Computed values

## LaCo2Si (R-3m, rhombohedral)
optB86b-vdW results
density of states within about 0.2 eV of the Fermi level: 0.841 states/eV per atom
mean Fermi velocity: 2.418 10⁵ m/s